Computed values

[r2SCAN+rVV10] bare Pt(111) surface, surface Pt atom (bonded to H and 9 Pt, and to Si of the adsorbate; 0.2 Å above the adsorbate-free surface's top heavy atom) beside reacted SiH2I2 (split into SiH (on Pt), H (on Pt) and 2 × I (on Pt)), coverage 0.94 per nm² (remark: other products may be lower): bond length d(Pt-H) = 1.74 Å, min. Pt-Pt bond distance = 2.73 Å, longest Pt–Pt bond = 2.97 Å, length of the Pt-Si bond to the adsorbed species = 2.29 Å